Computed values

Y2Zn2Al (P4/mbm) by PBEsol -> heat of formation -0.41 eV per atom
Ni2SeTe2 (P-1) by SevenNet-0 (machine-learned potential) -> heat of formation -0.20 eV per atom
Pd3Ag4 (Immm) by PET-OMat-S (machine-learned potential) -> heat of formation -0.06 eV per atom
Bi3SbS2Se4 (Pm) by r2SCAN+D3(BJ)+SOC -> heat of formation -0.32 eV per atom
PbCuF4 (C2/m, No. 12) by r²SCAN (remark: doubtful: it includes the strain energy of another functional's geometry) -> heat of formation -2.15 eV per atom
CrMoCN (P3m1, No. 156) by PET-OMat-S (machine-learned potential) -> heat of formation -0.24 eV per atom
BaSrScTiO6 (F-43m, No. 216) by OFR2 -> heat of formation -3.13 eV per atom
Fe2PtPdNi2 (P4/mmm, No. 123) by HSE06 (remark: doubtful: it includes the strain energy of another functional's geometry) -> heat of formation -0.23 eV per atom